Ag2ZnSiTe4 (I-4) by GGA-PBEsol (remark: doubtful) -> mean clamped-ion dielectric constant 11.64, long-wavelength refractive index n_∞ averaged over polarisation directions 3.411